First-principles data

DFT (PBE) gives silica (SiO₂) in C2, #5 (under biaxial strain of +1.5% in the (001) plane) (remark: doubtful) a hole eff. mass (directional harmonic avg.) of 4.707 m0. DFT (r2SCAN) gives paraelectric lithium tantalate (pressure: 4 GPa) (remark: doubtful) a hole eff. mass (directional harmonic avg.) of 0.765 m0. DFT (r2SCAN) gives a freestanding sheet of SnCdBi₄Te₈ a hole eff. mass (directional harmonic avg.) of 0.602 m0. DFT (r2SCAN) gives AlB₅N₆ in P6̄2m, #189 a hole eff. mass (directional harmonic avg.) of 0.964 m0. DFT (r2SCAN) gives TaNbO5 in Pm (-1% biaxial strain in the (001) plane) (remark: doubtful) a hole eff. mass (directional harmonic avg.) of 2.101 m0. WC gives CdZn₃SSe₃ in R3m, #160 a hole eff. mass (directional harmonic avg.) of 0.240 m0. DFT (PBE) gives HfSiC₂ in P3m1, #156 a hole eff. mass (directional harmonic avg.) of 0.816 m0. r2SCAN+D3(BJ) predicts that ZrSSe in C2/m, #12 (remark: doubtful) has a hole eff. mass (directional harmonic avg.) of 0.356 m0. DFT (r2SCAN) predicts that SnSiO₄ in P6̄m2, #187 (in the GeSiO₄ lattice) (remark: doubtful) has a hole eff. mass (directional harmonic avg.) of 6.735 m0. PBE+D3(BJ) predicts that Zn₅SSe₂Te₂ in R3m, #160 (+2.4% uniaxial deformation along [112̄0], cell otherwise fixed) (remark: doubtful: the gap is so narrow that the bands may be inverted) has a hole eff. mass (directional harmonic avg.) of 0.176 m0. DFT (LDA) predicts that PZT 50/50 (Pb₂ZrTiO₆) in P4mm, #99 (under biaxial strain of +1% in the (001) plane) has a hole eff. mass (directional harmonic avg.) of 0.507 m0, a strain-induced change in total energy of 1.626 meV atom⁻¹ and a mean biaxial stress (tension positive) of 2.183 GPa. DFT (PBEsol) predicts that In₂Al₂S₅O in C2, #5 (+2% uniaxial deformation along [100], cell otherwise fixed) has a hole eff. mass (directional harmonic avg.) of 1.075 m0, a strain-induced change in total energy of 3.092 meV atom⁻¹ and a uniaxial stress (tension positive) of 2.719 GPa. DFT (PBE) predicts that GeHf5N8 in Pm (remark: doubtful) has a hole eff. mass (directional harmonic avg.) of 1.630 m0. DFT (PBE) gives aluminum niobate (AlNbO₄) in P4̄m2, #115 (remark: doubtful) a hole eff. mass (directional harmonic avg.) of 1.055 m0. DFT (PBE) gives InGa2AlO6 in Cm (remark: doubtful) a hole eff. mass (directional harmonic avg.) of 3.765 m0. r2SCAN+D3(BJ) predicts that Sn₅S₃Se₇ in P3m1, #156 has a hole eff. mass (directional harmonic avg.) of 0.580 m0. DFT (r2SCAN) gives NbNO5 in P4/nmm a hole eff. mass (directional harmonic avg.) of 2.100 m0. PBE+U gives titanium dioxide (TiO₂) in Fd3̄m, #227 (under biaxial strain of +1.2% in the (001) plane) (remark: doubtful) a hole eff. mass (directional harmonic avg.) of 1.429 m0. As measured, unstrained TiO2 (anatase, I41/amd) has a hole mass of 0.8 m_e (298 K). revPBE gives InBN₂ in P3m1, #156 a hole eff. mass (directional harmonic avg.) of 0.330 m0. WC predicts that sodium oxide (Na₂O) in Pn3̄m, #224 has a hole eff. mass (directional harmonic avg.) of 0.851 m0. GFN1-xTB (tight binding) gives a freestanding sheet of platinum diselenide (PtSe₂) (uniaxial strain εyy = +1%, y in-plane and ⊥ shortest lattice vector) a hole eff. mass (directional harmonic avg.) of 1.970 m0, a strain-induced change in total energy of 0.577 meV atom⁻¹ and a σ2D (uniaxial, tensile positive) of 0.465 N/m. DFT (PBEsol) predicts that Li4SiGeO6 in Cm (+2.4% uniaxial strain along [001]) has a hole eff. mass (directional harmonic avg.) of 2.930 m0, a strain-induced change in total energy of 1.831 meV atom⁻¹ and a uniaxial stress (tension positive) of 2.744 GPa. DFT (r2SCAN) gives RbLuO₂ in R3̄m, #166 a hole eff. mass (directional harmonic avg.) of 1.017 m0. DFT (PBE) predicts that Cs2IBr in P4/mmm has a hole eff. mass (directional harmonic avg.) of 1.311 m0, a shear modulus (VRH average) of 5.67 GPa, a polycrystalline Young's modulus (Hill) of 14.50 GPa, a C11 of 23.91 GPa and a C12 of 4.31 GPa.